First-principles data

DFT (PBEsol) run on TiTaSi₄ [C2, no. 5], Sb_{Si} (site 1 of 4), 1-in-20 replacement finished: density of electronic states g(E) within roughly 0.4 eV on either side of the Fermi level = 0.457 states/eV per atom
DFT (r2SCAN) run on (112̄0)-oriented GaAl₂P₃ surface [P3m1, no. 156], 7.7 Å thick layer finished: valence band maximum below the vacuum level = 5.93 eV
DFT (PBE) run on Ga₂Al₂NAs₂P [Cm, no. 8] finished: mixing enthalpy with respect to Cm Ga₂Al₂NP₃ and Cm Ga₂Al₂NAs₃ = 22.46 meV per atom
hybrid DFT (HSE06) run on (112̄0)-oriented AlB₃P₂As₂ surface [R3m, no. 160], 8.5 Å thick layer finished: electron affinity χ = 4.44 eV
DFT (PBE) run on MgFeClI₂Br, 2D form (remark: doubtful: the run may have ended in a false, metastable or unconverged electronic or spin state) finished: E_vac − E_F = 4.96 eV
DFT (PBE) run on Ti₂TaNbRu₄ [P4/mmm, no. 123], neutral Nb_{Ru}, 32-site supercell (remark: doubtful) finished: density of electronic states g(E) within roughly 0.4 eV on either side of the Fermi level = 0.622 states/eV per atom
DFT (PBE) run on (100)-oriented β-Bi₂Pd surface, 6.7 Å thick layer finished: surface energy γ = 0.54 J m-2
DFT (PBE) run on marcasite-type ruthenium diantimonide, neutral Sb_{Ru}, biaxially strained by +0.8% in the (001) plane, supercell of 24 atoms, ruthenium-rich finished: ΔE_f = 3.40 eV
DFT (PBE) run on FeSe, As substituting for Se in a sheet, 25% As (remark: doubtful) finished: density of electronic states g(E) within roughly 0.4 eV on either side of the Fermi level = 0.875 states/eV per atom, total spin moment m_s of the cell = 1.612 μ_B, largest atomic spin magnetic moment = 0.467 μ_B
DFT (PBEsol) run on MnCoSb₆ [C2/m, no. 12], neutral V_{Sb} (site 1 of 4), 32-atom supercell, elemental reference states finished: ΔE_f = 2.58 eV
DFT (PBE) run on HfSTe, V substituting for Hf in a sheet, under +2% of biaxial strain in its plane, 25% V (remark: doubtful: the moment doesn't fit the electron count, so bands are partly filled on this k-mesh) finished: total spin moment m_s of the cell = 1.25 μ_B, largest atomic spin magnetic moment = 1.491 μ_B
PET-MAD-S 1.6+D3(BJ) (machine-learned potential) run on In4AlGaAs4Sb2 [C2] finished: cell volume per atom = 28.1 Å^3/atom
DFT (PBE) run on Ru2FePb [Fm-3m], (110) surface, 4.4 Å film finished: density of electronic states g(E) within roughly 0.2 eV on either side of the Fermi level = 1.459 states/eV per atom, spin polarization near the Fermi level = 17.33 %, largest atomic spin magnetic moment = 2.775 μ_B
DFT (r2SCAN) run on rock-salt TaC [Fm-3m] finished: density of electronic states g(E) within roughly 0.2 eV on either side of the Fermi level = 0.299 states/eV per atom, mean Fermi velocity ⟨v_F⟩ = 10.08 10⁵ m/s
PBE+D3(BJ) run on W₃MoS₇Se [P3m1, no. 156], neutral Seᵢ, 48-site supercell finished: computed energy gap between occupied and unoccupied states = 0.139 eV
DFT (r2SCAN) run on scandium tantalate [I4̄m2, no. 119] finished: cell volume per atom = 13.2 Å^3/atom